DFT results

With PBEsol, we obtain for Be3HgS2Se2 [Pmm2, #25] ((001) biaxial strain, ε = +0.8%) a volume of 18.1 Å³ per atom.
Calculations on LiLuC2O6 [R-3] (+0.8% uniaxial strain along [0001]) with MACE-MPA-0 (machine-learned potential) yield an energy relative to the unstrained cell of 0.186 meV/atom and a uniaxial stress, positive in tension of 0.703 GPa.
With LDA, we obtain for Sc3BiSe4Cl4 [Cm] (remark: doubtful: it includes the strain energy of another functional's geometry) an energy of mixing from BiSeCl and ScSeCl in the P63mc structure of 8.089 meV/atom.
Calculations on ZnPd2Sc [P4/mmm, #123] with PBEsol yield a lowest optical phonon at the zone centre (negative if imaginary) of 118.7 cm⁻¹, a resistivity from phonons at 300 K (in the basal plane) of 27.90 μΩ cm, a resistivity from phonons at 300 K (along c) of 9.141 μΩ cm, an electron-phonon coupling constant λ of 0.291 and an electrons' mean free path at 300 K of 7.744 nm.
With PBEsol, we obtain for Cu7Ge [Fm-3m, #225] a volume of 11.7 Å³ per atom.
With rVV10, we obtain for ordered In0.25Ga0.5Al0.25As [Pmm2, #25] (remark: doubtful: it includes the strain energy of another functional's geometry) a formation energy of -0.30 eV per atom.
Calculations on AuK2Cl4 [P4/mmm, #123] with r2SCAN+SOC yield a volume of 29.6 Å³ per atom.
With LDA, we obtain for AuCs2Cl [P4/mmm, #123] a calculated band gap of 2.18 eV.